Simulation summary

Q: What does r²SCAN+rVV10 give for monoclinic Hf0.5Zr0.5O2, space group P21/c, doped with calcium (3.12% of cation sites) and containing 1.56% compensating oxygen vacancies (Zr16Hf15CaO63 SQS supercell, one configuration, matched to the polar phase's (001) plane at -2% biaxial strain, own lowest-energy orientation)?
A: The effective coordination number of Ca is 5.8, the mean bond length at Ca sites is 2.251 Å, the effective coordination number of Hf is 6.6, the mean bond length at Hf sites is 2.106 Å, the effective coordination number of Zr is 6.5 and the mean bond length at Zr sites is 2.119 Å.

Task: estimate the r²SCAN+rVV10 result for the antipolar Pbca phase of Hf0.5Zr0.5O2 with Ca and W substituted on 6.25% and 6.25% of the cation sites, respectively (unstressed, disorder represented by a single Hf14Zr14Ca2W2O64 quasirandom cell).
Answer: effective coordination number of Ca 6.8, mean bond length at Ca sites 2.300 Å, effective coordination number of Hf 6.7, mean bond length at Hf sites 2.132 Å, effective coordination number of Zr 6.7 and mean bond length at Zr sites 2.143 Å

Q: What does r²SCAN+rVV10 give for monoclinic HfO2, space group P21/c, doped with calcium (3.12% of cation sites) and containing 1.56% compensating oxygen vacancies (Hf31CaO63 SQS supercell, one configuration, matched to the polar phase's (001) plane at 0% biaxial strain, own lowest-energy orientation)?
A: The effective coordination number of Ca is 5.9, the mean bond length at Ca sites is 2.265 Å, the effective coordination number of Hf is 6.6, the mean bond length at Hf sites is 2.122 Å, the effective coordination number of O is 3.4 and the mean bond length at O sites is 2.125 Å.

Q: What does r²SCAN+rVV10 give for Ca-doped rutile TiO2 with 1 Ca replacing Ti and 2 interstitial H per 16 formula units (lowest-energy config. found, stress σ = 0, s.g. P1) (remark: not checked against measurements; the rutile cell can't hold a distortion that may lower it)?
A: The effective coordination number of Ca is 6, the Δr_max(Ca) from the ideal site is 0.10 Å, the Δr_max(O) from the ideal site is 0.36 Å, the average distance from H to its bonded neighbors is 0.980 Å, the shortest nearest-neighbour bond length at H sites is 0.979 Å and the effective coordination number of H is 1.

Q: What does r²SCAN+rVV10 give for t-phase HfO2 (P42/nmc) with 6.25% Ca (cation-site basis) and 3.12% compensating O vacancies (O-site basis) (Hf30Ca2O62 SQS supercell, one configuration, matched to the polar phase's (001) plane at -2% biaxial strain, own lowest-energy orientation) (remark: the tetragonal cell is distorted, and is tetragonal only on average)?
A: The effective coordination number of Ca is 7.1, the mean bond length at Ca sites is 2.371 Å, the effective coordination number of Hf is 6.7, the mean bond length at Hf sites is 2.118 Å, the effective coordination number of O is 3.4 and the mean bond length at O sites is 2.125 Å.

Q: What does r²SCAN+rVV10 give for monoclinic ZrO2, space group P21/c, doped with calcium (3.12% of cation sites) and containing 1.56% compensating oxygen vacancies (unstressed, disorder represented by a single Zr31CaO63 quasirandom cell)?
A: The effective coordination number of Ca is 5.9, the mean bond length at Ca sites is 2.273 Å, the effective coordination number of Zr is 6.6, the mean bond length at Zr sites is 2.139 Å, the effective coordination number of O is 3.4 and the mean bond length at O sites is 2.143 Å.

Task: estimate the r²SCAN+rVV10 result for perovskite BaTiO3 with 4 Ba replaced by Ca in a supercell of 8 formula units (one quasi-random cell, stress-free, space group Pmm2) (remark: not checked against measurements).
Answer: effective coordination number of Ca 8.7, Δr_max(Ca) from the ideal site 0.60 Å, average distance from Ti to its bonded neighbors 1.928 Å, shortest nearest-neighbour bond length at Ti sites 1.789 Å, effective coordination number of Ti 5.2 and Δr_max(Ti) from the ideal site 0.30 Å

Q: What does r²SCAN+rVV10 give for HfO2:Ca,Mo (6.25 and 6.25 cat%, respectively) in the monoclinic P21/c phase (unstressed, disorder represented by a single Hf28Ca2Mo2O64 quasirandom cell)?
A: The effective coordination number of Ca is 6.6, the mean bond length at Ca sites is 2.277 Å, the effective coordination number of Hf is 6.6, the mean bond length at Hf sites is 2.123 Å, the effective coordination number of Mo is 6.1 and the mean bond length at Mo sites is 1.961 Å.

Task: estimate the r²SCAN+rVV10 result for perovskite SrTiO3 with 4 Ca for Sr in 8 formula units (one quasi-random cell, (001) film at -2% biaxial strain, space group P42mc) (remark: not checked against measurements; for one orientation of the dopants).
Answer: effective coordination number of Ca 8.6, Δr_max(Ca) from the ideal site 0.58 Å, average distance from Ti to its bonded neighbors 1.912 Å, shortest nearest-neighbour bond length at Ti sites 1.815 Å, effective coordination number of Ti 5.3 and Δr_max(Ti) from the ideal site 0.23 Å

Task: estimate the r²SCAN+rVV10 result for antipolar orthorhombic (Pbca) ZrO2 with Ca on 3.12% of the cation sites and compensating vacancies on 1.56% of the O sites (clamped to the polar phase's (111) plane at -3% biaxial strain, in its own lowest orientation, one quasi-random Zr31CaO63 cell).
Answer: effective coordination number of Ca 5.8, mean bond length at Ca sites 2.276 Å, effective coordination number of Zr 6.7, mean bond length at Zr sites 2.125 Å, effective coordination number of O 3.4 and mean bond length at O sites 2.126 Å

Q: What does r²SCAN+rVV10 give for perovskite CaTiO3 with 2 Y for Ca and 1 Ca vacancy in 8 formula units (lowest arrangement found, stress-free, space group Pm) (remark: not checked against measurements)?
A: The effective coordination number of Ca is 7.5, the Δr_max(Ca) from the ideal site is 0.32 Å, the average distance from Ti to its bonded neighbors is 1.945 Å, the shortest nearest-neighbour bond length at Ti sites is 1.822 Å, the effective coordination number of Ti is 5.8 and the Δr_max(Ti) from the ideal site is 0.17 Å.

Task: estimate the r²SCAN+rVV10 result for monoclinic ZrO2, space group P21/c, doped with calcium (9.38% of cation sites) and containing 4.69% compensating oxygen vacancies (unstressed, disorder represented by a single Zr29Ca3O61 quasirandom cell).
Answer: effective coordination number of Ca 6.3, mean bond length at Ca sites 2.326 Å, effective coordination number of Zr 6.4, mean bond length at Zr sites 2.131 Å, effective coordination number of O 3.3 and mean bond length at O sites 2.141 Å

Q: What does r²SCAN+rVV10 give for wz-Al0.75Sc0.25N:Ca,Zr with 8.33% Ca and 8.33% Zr as percentages of all cation sites (unstressed, disorder represented by a single Al28Sc12Zr4Ca4N48 quasirandom cell)?
A: The effective coordination number of Ca is 4.0, the mean bond length at Ca sites is 2.274 Å, the effective coordination number of N is 3.6 and the mean bond length at N sites is 1.962 Å.

Task: estimate the r²SCAN+rVV10 result for t-phase Hf0.5Zr0.5O2 (P42/nmc) with 6.25% Ca (cation-site basis) and 3.12% compensating O vacancies (O-site basis) (unstressed, disorder represented by a single Hf15Zr15Ca2O62 quasirandom cell) (remark: the tetragonal cell is distorted, and is tetragonal only on average).
Answer: effective coordination number of Ca 6.7, mean bond length at Ca sites 2.360 Å, effective coordination number of Hf 6.6, mean bond length at Hf sites 2.126 Å, effective coordination number of Zr 6.8 and mean bond length at Zr sites 2.158 Å